crystal; symmetry; case; functional; remark; energy relative to the P-3c1 order with 50% unlike pairs [meV/atom]
trigonal Mg4Ta2O9; P-3c1; ordered P-3c1 structure with 17% unlike-atom pairs; SCAN; doubtful: it includes the strain energy of another functional's geometry; 207.6